1. Ti3TaMn4 (space group C2/m): AM05 (remark: doubtful: it includes the strain energy of another functional's geometry) energy relative to the Pmmm order -2.527 meV/atom
2. HfZr2TiN4 (space group C2): r2SCAN+SOC (remark: doubtful: it includes the strain energy of another functional's geometry) energy relative to the Pmmm order -6.980 meV/atom
3. PbCd2SnSe4 (space group Pmm2): r2SCAN-L (remark: doubtful: it includes the strain energy of another functional's geometry) energy relative to the Pmmm order -25.16 meV/atom